| Formula | System | Method | Remark | Change in E_ads with respect to the pristine surface (positive = less strongly bound) [eV] |
|---|---|---|---|---|
| SiH₃SiH₂ on Ru(0001) with 11.8 preadsorbed O atoms per nm² | 1.02 nm² cell | r2SCAN+rVV10//rev-vdW-DF2 | the same calculation in rev-vdW-DF2 missed its lab check on clean surfaces; an adsorbate has partly split; an adsorbed state may be short-lived | 3.98 |
| HI_ad on the NiAl(110) facet terminated by both Al and Ni and already bearing I adatoms at an areal density of 4.3 nm⁻² | 0.94 nm² cell | rev-vdW-DF2 | this method missed its lab check on clean surfaces; an adsorbed state may be short-lived; it binds differently on the clean surface | 0.13 |
| COOH on ethylbenzene-modified Mo(110) (1.7 ethylbenzene molecules nm⁻²) | 1.75 nm² cell, PhEt: ethylbenzene | RPBE//rev-vdW-DF2 | the same calculation in rev-vdW-DF2 missed its lab check on clean surfaces; the search may have missed a lower arrangement of the layer; the clean surface's cell may differ in width | 0.05 |
| O₂ on Rh(111) with 4.0 preadsorbed Cl atoms per nm² | 1.01 nm² cell | rev-vdW-DF2 | this method missed its lab check on clean surfaces; an adsorbed state may be short-lived | 0.14 |
| atomic H adsorbed on Ni/Si-terminated NiSi(111) precovered with 1.9 acac per nm² | 1.54 nm² cell, acac: acetylacetonate | rev-vdW-DF2 | this method missed its lab check on clean surfaces; the clean surface's cell may differ in width | 0.03 |
| atomic Si adsorbed on Co/Si-terminated CoSi(100) precovered with 14.1 Si per nm² | 1.56 nm² cell | optB88-vdW//rev-vdW-DF2 | the same calculation in rev-vdW-DF2 missed its lab check on clean surfaces; an adsorbed state may be short-lived; the clean surface's cell may differ in width | 0.21 |
| HI on oxygen-covered, Al-terminated θ-CuAl₂(001) (O coverage 13.7 nm⁻²) | 1.46 nm² cell | r2SCAN+rVV10//rev-vdW-DF2 | the same calculation in rev-vdW-DF2 missed its lab check on clean surfaces; the surface itself rearranges; the layer rearranges into a lower form than its reference; an adsorbed state may be short-lived; the layer has a lower arrangement that the search missed; may include a further rebuilding of the surface; it binds differently on the clean surface | 0.29 |
| SiH2I2 adsorbed on Si-terminated tetragonal MoSi2(112) precovered with 12.1 O per nm² | 1.24 nm² cell | RPBE//rev-vdW-DF2 | the same calculation in rev-vdW-DF2 missed its lab check on clean surfaces; the surface itself rearranges; the layer has a lower arrangement that the search missed; may include a further rebuilding of the surface; it binds differently on the clean surface | 0.05 |
| Ir(MeCp)(chd) adsorbed on Ir(111) precovered with 3.7 NH per nm² | 1.61 nm² cell, chd: 1,3-cyclohexadiene | rev-vdW-DF2 | this method missed its lab check on clean surfaces; the search may have missed a lower arrangement of the layer; it binds differently on the clean surface | 0.24 |
| Ti(N(CH3)2)4 adsorbed on Si-terminated C54-TiSi2(111) precovered with 17.6 Ti per nm² | 1.82 nm² cell | rev-vdW-DF2 | this method missed its lab check on clean surfaces; the program warned about an electronic state; it binds differently on the clean surface | -1.44 |